1. OH-terminated α-cristobalite SiO<sub>2</sub>(101) bearing 4.9 single Si–OH groups per square nanometer, Mg atom (in C7H9MgO3; bonded to C, and to 3 O of the surface) of the adsorbed product of the step O-Mg(EtCp)* + O3 → O-Mg(EtCpO3)* (earlier: Mg(EtCp)2 binds at O-H and loses EtCp as EtCpH), adsorbed at a surface density of 0.61 × 10¹⁴ per cm²: HSE06 ΔSCF on r2SCAN+rVV10 geometries (remark: not checked against measurements; the product may have lower forms) core-level Mg 2p3/2 binding-energy shift (relative to Mg bonded to 10 C in gaseous Mg(EtCp)2) -0.16 eV